Calculated properties

r²SCAN run on amorphous InGaZnO4, In atom (bonded to 6 O; 3.87 Å from the defect) at interstitial H (charge -1; as H on metal; nearest metals Zn at 1.6 Å, In at 2.1 Å, Zn at 2.8 Å, In at 3.0 Å and Ga at 3.3 Å) (remark: not checked against measurements; a learned potential made the glass; usually not the lowest form at this charge; without the cell's charged background, about 0.2 eV higher per unit of positive charge; with the core hole its sign may differ) finished: In 1s binding energy shift without final-state effects, relative to the In average in the defect-free film = -0.48 eV, initial-state indium 1s core-electron binding energy minus that of the same atom without the defect = -0.15 eV